formula, symmetry, case, functional, remark, base-10 logarithm of the number of vacancies per host atom needed to bind half of the argon atoms at 100 °C, base-10 logarithm of the number of vacancies per host atom needed to bind half of the argon atoms at 400 °C, base-10 logarithm of the number of vacancies per host atom needed to bind half of the argon atoms at 800 °C
IrSi, Pnma, Ar trapped at a vacancy of Si, r2SCAN+rVV10 on rescaled r2SCAN geometries, "not checked against measurements; the small cell strains the interstitial, raising its energy", -47.6, -26.5, -16.8
cobalt monoaluminide, "Pm-3m, No. 221", "bound Ar–vacancy pair, with the vacancy on the Co site,", r2SCAN+rVV10 on rescaled r2SCAN geometries, "not checked against measurements; run without spin, though r2SCAN would give the crystal moments; the small cell strains the interstitial, raising its energy", -72.4, -40.1, -25.1